Calculated properties

When antipolar orthorhombic (Pbca) ZrO₂ doped with 6.25 cat.% Al, charge-compensated by oxygen vacancies on 1.56% of the O sites (lattice-matched to the polar phase's (001) plane under +3% biaxial strain, own minimum-energy orientation, cation disorder from a single Zr₃₀Al₂O₆₃ SQS) is calculated with DFT (r2SCAN) (remark: not checked against measurements), the pseudocubic lattice parameter, shortest axis is 4.907 Å, the bpc (apc ≤ bpc ≤ cpc) is 5.206 Å and the length of the longest pseudocubic cell edge is 5.434 Å.
When Sc,Nb co-doped antipolar orthorhombic Pbca HfO₂ with 6.25% Sc and 6.25% Nb on the cation sites (zero external stress, random alloy modelled by one Hf₂₈Sc₂Nb₂O₆₄ SQS) is calculated with DFT (r2SCAN) (remark: not checked against measurements), the pseudocubic lattice parameter, shortest axis is 4.994 Å, the bpc (apc ≤ bpc ≤ cpc) is 5.054 Å and the length of the longest pseudocubic cell edge is 5.219 Å.
We ran DFT (r2SCAN) on monoclinic (P21/c) Hf0.5Zr0.5O2 with Pb on 6.25% of the cation sites and compensating vacancies on 3.12% of the O sites (stress-free, one quasi-random Hf15Zr15Pb2O62 cell) (remark: not checked against measurements) and found that its pseudocubic lattice parameter, shortest axis is 5.113 Å, its bpc (apc ≤ bpc ≤ cpc) is 5.244 Å and its length of the longest pseudocubic cell edge is 5.311 Å.
When tetragonal (P42/nmc) Hf₀.₅Zr₀.₅O₂:Ga with Ga at a cation-site fraction of 6.25% and compensating V_O at an O-site fraction of 1.56% (lattice-matched to the polar phase's (111) plane under +3% biaxial strain, own minimum-energy orientation, cation disorder from a single Hf₁₅Zr₁₅Ga₂O₆₃ SQS) is calculated with r2SCAN+rVV10 (remark: not checked against measurements; the tetragonal cell is distorted, and is tetragonal only on average), the pseudocubic lattice parameter, shortest axis is 5.095 Å, the bpc (apc ≤ bpc ≤ cpc) is 5.108 Å and the length of the longest pseudocubic cell edge is 5.247 Å.
We ran r2SCAN+rVV10 on polar orthorhombic (Pca21) HfO₂ with Mg on 3.12% of the cation sites and compensating vacancies on 1.56% of the O sites (lattice-matched to the polar phase's (001) plane under +1% biaxial strain, own minimum-energy orientation, cation disorder from a single Hf₃₁MgO₆₃ SQS) (remark: not checked against measurements) and found that its pseudocubic lattice parameter, shortest axis is 4.994 Å, its bpc (apc ≤ bpc ≤ cpc) is 5.065 Å and its length of the longest pseudocubic cell edge is 5.275 Å.
We ran DFT-LDA on polar orthorhombic (Pca21) Hf0.5Zr0.5O2 with Gd on 6.25% of the cation sites and compensating vacancies on 1.56% of the O sites (clamped to the polar phase's (111) plane at +1% biaxial strain, in its own lowest orientation, one quasi-random Hf15Zr15Gd2O63 cell) (remark: not checked against measurements) and found that its pseudocubic lattice parameter, shortest axis is 5.038 Å, its bpc (apc ≤ bpc ≤ cpc) is 5.065 Å and its length of the longest pseudocubic cell edge is 5.228 Å.
We ran DFT-LDA on antipolar orthorhombic (Pbca) Hf0.5Zr0.5O2 with Ca on 3.12% of the cation sites and compensating vacancies on 1.56% of the O sites (clamped to the polar phase's (111) plane at +1% biaxial strain, in its own lowest orientation, one quasi-random Zr16Hf15CaO63 cell) (remark: not checked against measurements) and found that its pseudocubic lattice parameter, shortest axis is 5.006 Å, its bpc (apc ≤ bpc ≤ cpc) is 5.054 Å and its length of the longest pseudocubic cell edge is 5.224 Å.
We ran DFT (PBEsol) on Y,Ge-codoped t-Hf₀.₅Zr₀.₅O₂ (P42/nmc) with 12.5% Y and 6.25% Ge on the cation sublattice and 3.12% of O sites vacant for charge compensation (zero external stress, random alloy modelled by one Hf₁₃Zr₁₃Y₄Ge₂O₆₂ SQS) (remark: not checked against measurements) and found that its pseudocubic lattice parameter, shortest axis is 5.077 Å, its bpc (apc ≤ bpc ≤ cpc) is 5.109 Å and its length of the longest pseudocubic cell edge is 5.136 Å.
We ran r2SCAN+rVV10 on antipolar o-Hf₀.₅Zr₀.₅O₂ (Pbca) containing 3.12% Al and 3.12% Ga on a cation basis plus compensating V_O on 1.56% of the O sublattice (zero external stress, random alloy modelled by one Hf₁₅Zr₁₅AlGaO₆₃ SQS) (remark: not checked against measurements) and found that its pseudocubic lattice parameter, shortest axis is 5.001 Å, its bpc (apc ≤ bpc ≤ cpc) is 5.061 Å and its length of the longest pseudocubic cell edge is 5.215 Å.
We ran DFT (PBEsol) on monoclinic ZrO₂ (P21/c) alloyed with Sn at 6.25% of the metal sites (zero external stress, random alloy modelled by one Zr₃₀Sn₂O₆₄ SQS) (remark: not checked against measurements) and found that its pseudocubic lattice parameter, shortest axis is 5.128 Å, its bpc (apc ≤ bpc ≤ cpc) is 5.203 Å and its length of the longest pseudocubic cell edge is 5.305 Å.
We ran r2SCAN+rVV10 on P21/c-phase HfO₂ with 25% Zr on cation sites, the dopants filling adjacent cation planes in turn, with the plane normal along the polar phase's b axis (Hf₂₄Zr₈O₆₄ cell at its equilibrium lattice parameters) and found that its pseudocubic lattice parameter, shortest axis is 5.100 Å, its bpc (apc ≤ bpc ≤ cpc) is 5.196 Å and its length of the longest pseudocubic cell edge is 5.267 Å.
We ran DFT-LDA on monoclinic (P21/c) HfO2 with Sc on 6.25% of the cation sites and compensating vacancies on 1.56% of the O sites (clamped to the polar phase's (111) plane at +3% biaxial strain, in its own lowest orientation, one quasi-random Hf30Sc2O63 cell) (remark: not checked against measurements) and found that its pseudocubic lattice parameter, shortest axis is 4.913 Å, its bpc (apc ≤ bpc ≤ cpc) is 5.076 Å and its length of the longest pseudocubic cell edge is 5.275 Å.
We ran r2SCAN+rVV10 on tetragonal (P42/nmc) Hf0.5Zr0.5O2 with Fe on 12.5% of the cation sites and compensating vacancies on 3.12% of the O sites (stress-free, one quasi-random Hf14Zr14Fe4O62 cell) (remark: not checked against measurements; the tetragonal cell is distorted, and is tetragonal only on average) and found that its pseudocubic lattice parameter, shortest axis is 5.054 Å, its bpc (apc ≤ bpc ≤ cpc) is 5.079 Å and its length of the longest pseudocubic cell edge is 5.142 Å.
We ran r2SCAN+rVV10 on tetragonal (P42/nmc) HfO2 with Gd on 6.25% of the cation sites, Ti on 3.12% of the cation sites and compensating vacancies on 1.56% of the O sites (stress-free, one quasi-random Hf29Gd2TiO63 cell) (remark: not checked against measurements) and found that its pseudocubic lattice parameter, shortest axis is 5.079 Å, its bpc (apc ≤ bpc ≤ cpc) is 5.080 Å and its length of the longest pseudocubic cell edge is 5.148 Å.
When o-HfO₂ (Pbcn) (coherent with the (001) plane of the polar phase at +2% biaxial strain, in its own most stable orientation) is calculated with DFT (r2SCAN) (remark: not checked against measurements), the pseudocubic lattice parameter, shortest axis is 5.130 Å, the bpc (apc ≤ bpc ≤ cpc) is 5.352 Å and the length of the longest pseudocubic cell edge is 5.544 Å.
When monoclinic HfO₂ of space group P21/c doped with La (3.12% of cation sites) and Sc (3.12% of cation sites), compensated by vacancies on 1.56% of O sites (zero external stress, random alloy modelled by one Hf₃₀LaScO₆₃ SQS) is calculated with hybrid DFT (HSE06) (remark: not checked against measurements), the pseudocubic lattice parameter, shortest axis is 5.140 Å, the bpc (apc ≤ bpc ≤ cpc) is 5.189 Å and the length of the longest pseudocubic cell edge is 5.312 Å.